B3LYP-D4/C-PCM with 12 explicit outer waters predicts that [NbO(O₂)₂(OH)]²⁻ dissolved in water (roughly pentagonal pyramidal, singlet, ligand bound by 4 O; ligand, in any protonation state: peroxide) has a mean Nb–O_ligand bond distance of 2.021 Å, a mean Nb–oxo bond distance of 1.777 Å, a mean Nb–O(hydroxo) distance of 2.025 Å, a number of hydrogen bonds donated to outer-sphere water molecules of 1 and a number of hydrogen bonds donated to the solute by outer-shell water molecules of 10.